[r²SCAN+U] spinel MgRh₂O₄, temperature: 300: lattice thermal conductivity along the most conductive direction at 300 K (BTE, r2SCAN+U) = 55.97 W/(m K), orientation-averaged κph at 300 K with all elements monoisotopic (Boltzmann transport, r2SCAN with a Hubbard U correction) = 56.26 W/(m K), Γ_4ph/Γ_total of heat-carrying phonons at 300 K (r2SCAN+U, BTE) = 2.6 %, MFP above which phonons contribute half of κL at 300 K from the Boltzmann transport equation with r²SCAN+U = 205.8 nm, κL along a at 300 K (BTE, r2SCAN+U) = 55.97 W/(m K), lattice thermal conductivity along the b axis at 300 K (BTE, r2SCAN+U) = 55.97 W/(m K)